Computed values

rearranged form of bare monoclinic HfO2(001), then modified (O replaced by 2 Cl: 2.8 per nm²), recoil ejection of Cl from the surface, kick along the outward normal to the Cl atom, which has 3 Cl-Hf bonds to the surface and lies 2.26 Å below the highest atom, 1.06 nm² cell at 0 K, one trajectory after a recoil of 7.568 eV; r²SCAN molecular dynamics; mag. moment on the Cl (atomic spheres, 73.26 fs): 0.00 μ_B; mag. moment on the Cl (atomic spheres, 89.57 fs): 0.23 μ_B; mag. moment on the Cl (atomic spheres, 104.3 fs): 0.28 μ_B